[PBEsol] Mg2 Nb2 Sc1 (I4/mmm): elastic constant C11 = 154.0 GPa, elastic constant C12 = 19.24 GPa, elastic constant C13 = 59.00 GPa, elastic constant C33 = 136.7 GPa, elastic constant C44 = 48.22 GPa
[MACE-MPA-0 (machine-learned potential)] Mn2Pd4InPb (R-3m): elastic constant C11 = 172.7 GPa, elastic constant C12 = 95.78 GPa, elastic constant C13 = 78.25 GPa, elastic constant C33 = 179.6 GPa, elastic constant C44 = 19.98 GPa
[LDA] face-centered cubic W (remark: doubtful: the cell is unstable against strain in DFT): elastic constant C11 = 86.75 GPa, elastic constant C12 = 427.2 GPa, elastic constant C44 = -122.9 GPa
[PET-MAD-S 1.6+D3(BJ) (machine-learned potential)] Cu2 F6 Ti1 (P-31m) (remark: doubtful: the cell is unstable against strain in DFT): elastic constant C11 = 95.14 GPa, elastic constant C12 = 91.38 GPa, elastic constant C13 = 90.65 GPa, elastic constant C33 = 129.3 GPa, elastic constant C44 = -26.34 GPa